DFT results

α-cristobalite SiO2(101) slab bearing 4.9 single silanols (≡Si-OH) per square nanometer of surface, band of the O-H stretch of weakly hydrogen-bonded OH bonded to Si (the higher in wavenumber of 2 such; one mode per cell) at the reacting site before the step O-HfI3* + NH3 → O-HfI2(NH2)* + HI (earlier: HfI4 binds at O-H and loses I as HI), 1.6 nm² cell by PBEsol -> average bond length for the stretching mode 0.977 Å